{"compound": "VO", "space_group": "No. 216", "method": "HSE06 hybrid DFT", "remark": "not the ground state", "magnetic moment [μB/atom]": 1.3}
{"compound": "PbGe2SSe2", "space_group": "No. 44", "method": "AK13", "calculated smallest direct gap [eV]": 1.133}
{"compound": "Ti2Sb", "space_group": "No. 194", "method": "r2SCAN+SOC", "density of states within about 0.2 eV of the Fermi level [states/eV per atom]": 1.193}
{"compound": "GeGaPSe", "space_group": "No. 156", "method": "BLYP+D3", "elastic constant C44 [GPa]": 18.90, "Poisson's ratio (Hill average)": 0.222}